DFT results

germanium (dopant: gallium, concentration: 10^20.3 atoms/cm³, growth temperature: 750 °C)
functional: HSE (25% exact exchange in Si, 33% in Ge) defect energies with mass action
log10 of the free hole concentration p in cm⁻³: 20.30

crystal of GaAs grown at anion share 1 and a temperature of 900 °C, with magnesium doping of 10^19.5 per cm³
functional: our DFT code (r2SCAN)
log10 of the free hole concentration p in cm⁻³: 19.49
log₁₀(compensating charge density/cm⁻³): 17.58
dopant supersaturation: 0.0966 eV

WS2, doped with 10^17.3 cm⁻³ Nb, grown at 900 °C with anion share 0
functional: VASP (PBEsol with hybrid band edges)
log10 of the free hole concentration p in cm⁻³: 16.51
dopant supersaturation: -0.997 eV

MoS₂ grown at 900 °C with anion share 0.8, incorporating 45% WS₂ and 10^20.7 niobium atoms per cm³
functional: VASP (PBEsol with hybrid band edges)
log10 of the free hole concentration p in cm⁻³: 20.70
acceptor level measured from the valence-band edge: 0.181 eV
decimal logarithm of the solubility in atoms per cubic centimetre: 20.44
dopant supersaturation: 0.246 eV

Ge–35% Si alloy with Ga and Sn concentrations of 10^20.12 and 10^20 cm⁻³ respectively, grown at 750 °C and a hydrogen partial pressure of 10^0 bar
functional: our DFT code (r2SCAN)
log10 of the free hole concentration p in cm⁻³: 20.12
log₁₀(compensating charge density/cm⁻³): 12.74
dopant supersaturation: -0.140 eV

Ge with 15% Si, doped with 10^20.62 cm⁻³ Ga, grown at 900 °C
functional: our DFT code (r2SCAN)
log10 of the free hole concentration p in cm⁻³: 20.62
decimal logarithm of the solubility in atoms per cubic centimetre: 20.91

crystal of GaSb grown at anion share 0.83 and a temperature of 450 °C, with cadmium doping of 10^19.83 per cm³
functional: VASP (PBEsol with hybrid band edges)
log10 of the free hole concentration p in cm⁻³: 19.83
log₁₀(compensating charge density/cm⁻³): 15.71
dopant supersaturation: 0.110 eV

CuI, doped with 10^18 cm⁻³ S, grown at 250 °C with anion share 0.6
functional: VASP (PBEsol with hybrid band edges)
log10 of the free hole concentration p in cm⁻³: 18.57
acceptor level measured from the valence-band edge: 0.327 eV

crystal of CuI grown at anion share 0.75 and a temperature of 350 °C, with sulfur doping of 10^15.1 per cm³
functional: VASP (PBEsol with hybrid band edges)
log10 of the free hole concentration p in cm⁻³: 19.14
acceptor level measured from the valence-band edge: 0.327 eV
log₁₀(compensating charge density/cm⁻³): 18.12
decimal logarithm of the solubility in atoms per cubic centimetre: 18.38
dopant supersaturation: -0.212 eV

MoS2, doped with 10^20.65 cm⁻³ Nb, grown at 600 °C with anion share 0.6 and 10^−3.5 bar of hydrogen, annealed at 600 °C
functional: our DFT code (r2SCAN)
remark: hydrogen from H2 or its compound with the anion, whichever gives it the lower chemical potential
log10 of the free hole concentration p in cm⁻³: 20.65
acceptor level measured from the valence-band edge: 0.0980 eV
decimal logarithm of the solubility in atoms per cubic centimetre: 20.32
dopant supersaturation: 0.170 eV

GaP doped to 10^18.3 cm⁻³ with beryllium, grown at 1000 °C in 10^−1 bar of hydrogen with the anion chemical potential a fraction 0.6 of the way from the anion-poor to the anion-rich limit, and subsequently annealed at 550 °C
functional: VASP (PBEsol)
log10 of the free hole concentration p in cm⁻³: 18.20
log₁₀(compensating charge density/cm⁻³): 14.2
dopant supersaturation: -0.940 eV

crystal of BP grown at anion share 0.6 and a temperature of 900 °C, with beryllium doping of 10^20.4 per cm³
functional: VASP (PBEsol)
log10 of the free hole concentration p in cm⁻³: 20.40
acceptor level measured from the valence-band edge: 0.0710 eV
log₁₀(compensating charge density/cm⁻³): 17.61
dopant supersaturation: 0.694 eV

Si, doped with 10^18.4 cm⁻³ Ga, grown at 850 °C
functional: VASP (PBEsol)
log10 of the free hole concentration p in cm⁻³: 18.31
acceptor level measured from the valence-band edge: 0.0362 eV
dopant supersaturation: -0.408 eV

4H-SiC with aluminum and phosphorus doping concentrations of 10^20.5 and 10^20.1 cm⁻³, respectively, annealed at 1200 °C after growth at 2200 °C with an anion share of 1 and a hydrogen pressure of 10^−1 bar
functional: VASP (PBEsol with hybrid band edges)
remark: hydrogen from H2 or its compound with the anion, whichever gives it the lower chemical potential
log10 of the free hole concentration p in cm⁻³: 16.64
acceptor level measured from the valence-band edge: 0.354 eV
decimal logarithm of the solubility in atoms per cubic centimetre: 20.48
dopant supersaturation: 0.0204 eV

GaAs, doped with 10^20.5 cm⁻³ Be, grown at 900 °C with anion share 0.7
functional: our DFT code (r2SCAN)
log10 of the free hole concentration p in cm⁻³: 20.50
acceptor level measured from the valence-band edge: 0.0202 eV
decimal logarithm of the solubility in atoms per cubic centimetre: 20.64
dopant supersaturation: -0.0921 eV

Ge_(1−x)Si_x (x = 10%) doped with 10^20.47 cm⁻³ Ga and grown at 900 °C
functional: HSE (25% exact exchange in Si, 33% in Ge) defect energies with mass action
log10 of the free hole concentration p in cm⁻³: 20.47

4H-SiC:Al ([Al] = 10^20.7 cm⁻³, growth temperature 2200 °C, anion share 1)
functional: our DFT code (r2SCAN)
log10 of the free hole concentration p in cm⁻³: 20.70
acceptor level measured from the valence-band edge: 0.160 eV
dopant supersaturation: 0.0489 eV

Si with 30% Ge, doped with 10^18 cm⁻³ Ga, grown at 650 °C with 10^−2 bar of hydrogen, annealed at 375 °C
functional: VASP (PBEsol with hybrid band edges)
log10 of the free hole concentration p in cm⁻³: 17.89
acceptor level measured from the valence-band edge: 0.0326 eV
decimal logarithm of the solubility in atoms per cubic centimetre: 19.37
dopant supersaturation: -0.466 eV

solid solution of 40 mol% AlSb in GaSb, Be-doped at a level of 10^18.85 cm⁻³, grown under hydrogen (10^−3 bar, 650 °C, anion share 0.85) and thermally annealed at 350 °C
functional: our DFT code (r2SCAN)
log10 of the free hole concentration p in cm⁻³: 18.85
log₁₀(compensating charge density/cm⁻³): 13.96
decimal logarithm of the solubility in atoms per cubic centimetre: 20.40
dopant supersaturation: -0.642 eV

crystal of SnS grown at anion share 1 and a temperature of 700 °C, with sodium doping of 10^18.8 per cm³
functional: HSE (33% exact exchange) defect energies in mass action
log10 of the free hole concentration p in cm⁻³: 19.77
log₁₀(compensating charge density/cm⁻³): 15.55
decimal logarithm of the solubility in atoms per cubic centimetre: 20.22
dopant supersaturation: -0.390 eV

BAs with 25% BP, doped with 10^18.78 cm⁻³ Be, grown at 900 °C with anion share 0
functional: VASP (PBEsol)
log10 of the free hole concentration p in cm⁻³: 18.78
dopant supersaturation: -0.380 eV

crystal of AlSb grown at anion share 0 and a temperature of 900 °C, with germanium doping of 10^18.7 per cm³
functional: our DFT code (r2SCAN)
log10 of the free hole concentration p in cm⁻³: 18.70
dopant supersaturation: -0.845 eV

cadmium-doped GaSe (10^16.6 cm⁻³) codoped with oxygen (10^16 cm⁻³) and grown at T = 750 °C with anion share 1
functional: VASP (PBEsol with hybrid band edges)
log10 of the free hole concentration p in cm⁻³: 15.99
log₁₀(compensating charge density/cm⁻³): 15.93
decimal logarithm of the solubility in atoms per cubic centimetre: 17.33
dopant supersaturation: -0.281 eV

crystal of GaAs grown at anion share 0.6 and a temperature of 650 °C, with zinc doping of 10^19.7 per cm³
functional: VASP (PBEsol with hybrid band edges)
log10 of the free hole concentration p in cm⁻³: 19.68
log₁₀(compensating charge density/cm⁻³): 17.87
decimal logarithm of the solubility in atoms per cubic centimetre: 19.74
dopant supersaturation: -0.0150 eV